Simulation summary

- LiMnP (P4/nmm): HSE06 hybrid DFT theoretical E_g 1.37 eV